chalcopyrite CdSiSb2, vanadium incorporated on the silicon sublattice, 1-in-8 replacement
functional: MACE-MPA-0 (machine-learned potential)
ΔE_sub: 1.00 eV

BiGaO3 (space group R-3), (11-20) surface, 7.8 Å film
functional: HISS
ionisation energy: 7.51 eV